DFT results

crystal & case & method & remark & result \\
\hline
silanol-terminated SiO$_2$ (α-cristobalite, (101) face) with 4.9 single ≡Si–OH sites per nm² & O atom (in C4H12NO3Si; bonded to H and O; donating an H bond to O) of the adsorbed product of the step O-SiMe2(NMe2)* + O3 → O-SiMe(NMe2)(CH2-OOOH)* (earlier: SiMe2(NMe2)2 binds at O-H and loses NMe2 as HNMe2), adsorbed at an areal density of 0.61/nm² & HSE06 ΔSCF on r2SCAN+rVV10 geometries & its lab check passed, but had no case like this; the product may have lower forms; less sure, as electrons probably drifted into a level that the hole pulls down & O 1s core ionization energy (relative to the vacuum level of the surface with no adsorbate, calibrated using one experimental peak) 539.66 eV; O 1s CLS relative to the substrate component 1.70 eV \\
clean m-HfO$_2$($\bar{1}$11) & surface O atom (bonded to 2 Hf, and to C of the adsorbate; level with the adsorbate-free surface's top heavy atom) beside intact adsorbed CO2, adsorbed at an areal density of 0.76/nm² & HSE06 ΔSCF on r2SCAN+rVV10 geometries & its lab check passed, but had no case like this & O 1s core ionization energy (relative to the vacuum level of the surface with no adsorbate, calibrated using one experimental peak) 537.16 eV; O 1s CLS relative to the substrate component 1.67 eV \\
amorphous Al2O3 with 7.2 OH per nm² & surface O atom (bonded to 3 Al; accepting an H bond from O; 3.0 Å below the adsorbate-free surface's top heavy atom) beside intact adsorbed SiF4, coverage 0.90 per nm² & r2SCAN ΔSCF on r2SCAN+rVV10 geometries & its lab check passed, but had no case like this; one small patch, and a learned potential made the glass; the surface is metastable, as it has a lower form; a bond of the surface opens & O 1s core ionization energy (relative to the vacuum level of the surface with no adsorbate, calibrated using one experimental peak) 536.06 eV; O 1s CLS relative to the substrate component 0.03 eV; initial-state O 1s chemical shift referenced to the substrate signal -0.15 eV; final-state relaxation term in BE(O 1s) − BE(substrate O 1s) 0.18 eV \\